Calculated properties

Compound	Symmetry	System	Method	Remark	Result
monoclinic HfO2	-	tantalum-for-hafnium substitution (TaHf), charge 0, spin 1/2, about C1 symmetry, nucleus: Hf with 7 O at 2.04 to 2.24 Å, 3.42 Å from the atom with the most spin	HSE06	hardly checked against measurements for such a metal; the isotropic part lacks core polarization	isotropic ¹⁷⁷Hf hyperfine coupling a 23.1 MHz; axial ¹⁷⁷Hf hyperfine coupling b (A∥ = a + 2b) -0.43 MHz
gas-phase elimination of an atomic hydrogen anion from Si2H3⁻ to leave SiH2Si	-	parent molecule: disilenyl radical	ωB97M-V//ωB97X-D3(BJ)	not checked against measurements	dissociation energy at 0 K 4.09 eV
a 3-atom Au cluster on graphene	-	unreacted with the surface	rev-vdW-DF2	the same calculation in r2SCAN+rVV10 missed its lab check	energy of the heaped or upright form less the flat-lying form -0.20 eV
3C-SiC	F-43m	sodium-for-silicon substitution (NaSi)	HSE06	-	zero phonon line (hole capture at charge -1) 1.64 eV; relaxation energy (hole capture at charge -1) 0.35 eV; mean phonon energy (hole capture at charge -1) 76 meV; lower bound on the Huang Rhys factor (hole capture at charge -1) 4.6; classical barrier to nonradiative capture (hole capture at charge -1) 1.21 eV; emission peak if radiative (hole capture at charge -1) 1.29 eV
reactant complex of the gas-phase reaction Si(CH3)2(N(CH3)2)2 + cyclo[NHSiH2NHSiH2] → Si(CH3)2(N(CH3)2)(NHSiH2NHSiH2N(CH3)2)	-	singlet; second reactant: a molecular model of a silazane ring of two Si; surface modeled: silicon nitride	PW6B95-D3(BJ)//ωB97X-D3(BJ)	not checked against measurements; a structure keeps a stray imaginary mode	enthalpy at 298 K relative to the separated reactants -26.9 kJ/mol
monoclinic P21/c HfO2 with 6.25% cation-site Al doping and 1.56% of O sites vacant for charge compensation	-	polar-phase (111) in-plane lattice, ε∥ = +2%, this phase in its lowest-energy epitaxial orientation, single quasirandom Hf30Al2O63 supercell	r2SCAN+rVV10	-	density 10.131 g/cm³; effective polar phonon frequency 331 cm-1
a-Al3O3N	-	one H2 molecule	transition-state theory on rev-vdW-DF2 on r2SCAN+rVV10 geometries	not checked against measurements; a learned potential made the glass; for the intact gas, which may also react with the glass; uncertain by an order of magnitude or more; a real film may be far more permeable	log10 of the permeability in mol/(m s Pa) (dilute gas, 25 °C, median over 5 cells) -53.5; log10 of the permeability in mol/(m s Pa) (dilute gas, 200 °C, median over 5 cells) -38.9; log10 of the permeability in mol/(m s Pa) (dilute gas, 400 °C, median over 5 cells) -31.4
magnesium and tantalum co-doped zinc blende AlN, 8.33 at.% Mg and 4.17 at.% Ta on the cation sublattice	-	fully relaxed, single Al42Mg4Ta2N48 SQS	r²SCAN	not checked against measurements	energy relative to the wurtzite phase 94.3 meV per formula unit
W(100) without adsorbates	-	one impact of a neutral 8 eV He atom, incident along the normal, on a line that passes 1.63 Å from W at the top and 1.06 Å from W 1.5 Å below the top, slab at 0 K, at the moment of the greatest force on the projectile	PBEsol on r2SCAN geometries	not checked against measurements; one trajectory, not a mean	potential energy (relative to the slab at rest and the projectile far away) 6.41 eV
an isolated pair of neutral Ar and Ag atoms	-	lowest electronic state found, the interaction energy over the bare nuclei's repulsion	scalar-relativistic r2SCAN	not checked against measurements	screening function (1.2 Å apart) 0.00522; screening function (1.3 Å apart) 0.00379; screening function (1.4 Å apart) 0.00273; screening function (1.5 Å apart) 0.00195; screening function (1.6 Å apart) 0.00138; screening function (1.8 Å apart) 0.000690
tetragonal rutile SnO2	-	nitrogen-for-oxygen substitution (NO), charge +1, spin 1, about Cs symmetry, nucleus: Sn with 5 O at 2.00 to 2.07 Å and 1 N at 2.16 Å, 2.16 Å from the atom with the most spin	r2SCAN on HSE06 geometries	this charge is never the stable one	net spin on the atom (in its Voronoi cell) -0.008 electrons
amorphous SiO2 with 4.1 OH per nm²	-	reaction [C2H3O2]* + Ru(dmbd)(CO)3 → [C2H3O2]Ru(dmbd)(CO)2* + CO (Ru(dmbd)(CO)3 = tricarbonyl(2,3-dimethylbutadiene)ruthenium) at a full inhibitor layer of acetic acid (bound by AcOH + OH* → C2H3O2* + H2O; 3.4 per nm²), 1.45 nm² cell, gas at 10 Pa	transition-state theory on HSE06-D3(BJ)//r2SCAN+rVV10	not checked against measurements; one patch of a glass that a learned potential made; the slab has a lower form; with estimated vibrations	Arrhenius activation energy of desorption of the gaseous product (250 °C) 0.18 eV; log10 of the rate constant of desorption of the gaseous product in s⁻¹ (250 °C) 10.9
SiO on Ni-terminated δ-Ni2Si(100), indexed with b < a < c	-	-	detailed balance with unit sticking on RPBE//rev-vdW-DF2	the same calculation in rev-vdW-DF2 missed its lab check on binding energies	log10 of the desorption rate constant in s⁻¹ (200 °C) -2.3; log10 of the desorption rate constant in s⁻¹ (300 °C) 0.9; log10 of the desorption rate constant in s⁻¹ (400 °C) 3.2
ordered Ge0.25Si0.75	P-4m2	interstitial silver atom (Ag_i), ordered phase of the alloy	HSE06	-	distance from the Ag atom to its nearest neighbour, Si (charge +1) 2.50 Å; distance from the Ag atom to its nearest neighbour, Si (charge 0) 2.48 Å
wurtzite-type GaN with magnesium substituted on 33.3% and tantalum on 16.7% of the cation sites	-	fully relaxed, single Ga24Mg16Ta8N48 SQS	r2SCAN+rVV10	not checked against measurements	longitudinal sound speed along c at open circuit 6.22 km/s
zinc-blende BAs	-	interstitial carbon atom (C_i), q = +1, 1 unpaired spin, without phonon-carrier scattering	PBEsol (partly with r2SCAN force constants) + T-matrix and Boltzmann transport	the same calculation in r2SCAN missed its lab check on dopants that give free carriers; leaves out scattering by the defect's spin or reorientation; from a small supercell, whose images affect the defect strongly	threshold defect concentration (lowering the lattice thermal conductivity at 300 K by 10%) 6.9e+17 cm⁻³; threshold defect concentration (lowering the lattice thermal conductivity at 300 K by 50%) 7.3e+18 cm⁻³